Q: What does BEEF-vdW give for the (100) surface of SrZn2InGa [I4mm] (8.8 Å film)?
A: The N(E) within ~0.2 eV of E_F is 0.474 states/eV per atom.

Q: What does HSE06 give for neutral V(Rh) in Cu4RhCa [F-43m] (24-atom cell, from the pure elements) (remark: doubtful: it includes the strain energy of another functional's geometry)?
A: The E_f is 1.01 eV.